Calculated properties

a-In–Ga–Zn–O with cation ratio In:Ga:Zn = 2:3:1, Ga atom (bonded to 5 O; to 4 O without the defect; 2.47 Å from the defect) at interstitial H (charge -1; as a hydroxyl; nearest metals Ga at 2.5 Å, In at 2.7 Å, Ga at 2.9 Å, In at 2.9 Å and Ga at 3.1 Å) by DFT-r2SCAN (remark: such values missed their lab check; a learned potential made the glass; metals trap two of the electrons, and in HSE06 such forms are almost never as stable as charge +1) → C_Q (e²qQ/h) of ⁷¹Ga 27.8 MHz, η<sub>Q</sub> 0.74
amorphous SiO2 with 4.1 F per nm², etch step (*O)2SiF2 + CF2(g) → (*O)SiF2-CF2-*O (CF2 inserting into the Si-O back bond; once the site has reacted with 1 HF), at a site with one Si that starts bonded to F at 1.56, F at 1.57, O at 1.60 and O at 1.60 Å, whose 1.60 Å bond breaks, 1.45 nm² cell by HSE06-D3(BJ)//r2SCAN+rVV10 (remark: not checked against measurements; one patch of a glass that a learned potential made; one site of one small amorphous model; the surface is metastable, as it has a lower form) → pre-reaction adsorption energy (negative = favorable) -0.23 eV, reaction energy from separated reactants to product -0.85 eV
single Pt atom adsorbed on monolayer 1T-HfS<sub>2</sub> by r2SCAN+rVV10 (remark: this method missed its lab check on barriers) → activation energy for adatom hopping along the easiest direction 0.607 eV
a-In–Ga–Zn–O with cation ratio In:Ga:Zn = 2:1:1, O atom (neighbours Ga at 1.92 Å (which has 4 O), In at 2.11 Å (5 O), In at 2.17 Å (5 O), In at 2.27 Å (6 O)), defect-free, quenched sample 5, 1 eV broadening, energy scale calibrated to ZnO's measured peak by LAK with a full core hole on r2SCAN geometries (remark: not checked against measurements; a learned potential made the glass) → maximum cross-section σ<sub>max</sub> of the 1st of 2 O K-edge absorption peaks 1.19 Mb, O K-edge absorption cross section at the 2nd of 2 peaks 0.61 Mb